DFT results

At the r2SCAN level, rhombohedral Cu₂La₉S₈ [#166] shows a volume of 24.9 Å³/atom.
According to r2SCAN, cubic GeMnNi [#216] has a bulk modulus of 119 GPa.
At the HSE06 level, rhombohedral ISSm [#166] (remark: 4f levels left out) shows a calculated band gap of 3.24 eV.
At the r2SCAN level, orthorhombic CuNTi₃ [#63] shows a density of 5.63 g/cm³, an energy above competing phases of -10 meV/atom, a cohesive energy of 5.49 eV/atom and a states at Fermi level of 0.74 per eV per atom.
According to r2SCAN+U, Mn2FeF7 [C2/m] has a density of 3.49 g/cm³ and an energy above competing phases of 45 meV/atom.
According to isotropic Eliashberg theory in PBEsol, cubic LiMgPtSc [#216] has a superconducting temperature by isotropic Eliashberg theory of 0.6 K.
According to r2SCAN+U, orthorhombic FeLiO₄Rb₂ [#36] has a magnetic moment of 0.38 μB/atom.
According to r2SCAN, orthorhombic HgSiSrTe₄ [#23] has a density of 5.71 g/cm³, an energy above competing phases of 32 meV/atom and a cohesive energy of 2.94 eV/atom.